Simulation summary

When Mg2CdBe2Te5 (Cc, no. 9) is calculated with r2SCAN+rVV10, without spin-orbit coupling, over all directions, the CBM effective mass is 0.54 m_0.